First-principles data

Compound  Symmetry  Case  Method  Remark  Result
M-phase (P21/c) ZrO2 (-111) film with 6 layers of metal ions and vacuum on both sides  -  bare, doped with 1 Ta for Zr and 1 N for O per 44 Å² cell, dopants in the middle layers  r2SCAN+rVV10  not checked against measurements; the k-mesh can miss a band edge  ionization energy (IE) on the side with the higher vacuum energy 6.85 eV; IP (surface with the lower vacuum level) 6.72 eV; depth of the conduction band minimum below the higher of the two surface vacuum levels 3.11 eV; electron affinity (EA) on the lower-vacuum-level side 2.98 eV; calculated Eg (counting any surface states) 3.74 eV
interstitial H near the interface of SiO2 on the polar faces of Al0.25Ga0.75N  -  d = 1.5 Å into a-SiO2 from the metal-polar (0001) Al0.25Ga0.75N interface (#1), bound to 1 N (q = +1) and to 1 Al (q = -1)  HISS  one site in one model; its depth differs with its charge; the same calculation in HSE06 missed its lab check  +1/-1 CTL relative to the Al0.25Ga0.75N VBM 2.98 eV
monoclinic zirconium(IV) oxide  P2_1/c  substitutional Sr impurity at the Zr site (SrZr), charge -1, spin 1/2, about C1 symmetry, nucleus: O with 2 Zr at 2.04 to 2.11 Å, 1 O at 2.09 Å and 1 Sr at 2.38 Å, with the most spin  HSE06 hybrid DFT  this charge is never the stable one  smallest-magnitude principal value of the ¹⁷O hyperfine tensor 35.2 MHz; principal component of A(¹⁷O) with the second-largest magnitude 36.9 MHz; oxygen-17 hyperfine interaction tensor eigenvalue farthest from zero -235 MHz; core contribution to the ¹⁷O Fermi contact term 78.0 MHz
amorphous oxide of In and Zn in the atomic ratio 1:1  -  O atom (bonded to 2 In and 1 Zn; 3.55 Å from the defect) at an O vacancy with one H 4.1 Å away (charge -1; as H on metal; the missing O was bonded to 2 In and 2 Zn; the metals nearest to the vacant site are Zn at 1.6 Å, In at 1.8 Å, In at 2.5 Å, In at 3.1 Å and Zn at 3.3 Å)  r2SCAN meta-GGA  such values missed their lab check; a learned potential made the glass; metals trap two of the electrons, and in HSE06 such forms are almost never as stable as charge +1  ¹⁷O quadrupolar coupling constant C_Q 4.40 MHz; EFG tensor asymmetry 0.46